clean Si(111) 2×2, adatom/rest-atom reconstructed, C atom (in C2H4O2; bonded to 2 O and C, and to Si of the surface) of reacted acetic acid (inserted into a surface Si-Si bond), θ = 0.65 nm⁻²; r2SCAN+rVV10 (remark: the real surface's full reconstruction is left out; other products may be lower); minimum C–O bond length 1.38 Å; longest C–O bond length 1.46 Å; interatomic distance between bonded C atoms 1.51 Å; d(C–Si_surf) 2.00 Å; vertical distance above the highest heavy atom of the adsorbate-free surface 0.8 Å
cubic BN in F4̄3m, defect pair of a H interstitial defect and a B monovacancy, charge -1, spin 1/2, about Cs symmetry, nucleus: N with 4 B at 1.56 to 1.58 Å, 2.43 Å from the atom with the most spin; PBEsol on HSE06 geometries; isotropic hyperfine parameter A_iso of ¹⁴N 5.42 MHz; ¹⁴N anisotropic hyperfine constant b (A∥ = a + 2b) 2.25 MHz; ¹⁴N nuclear quadrupole coupling constant 0.10 MHz; net unpaired spin inside the atomic Voronoi polyhedron 0.036 electrons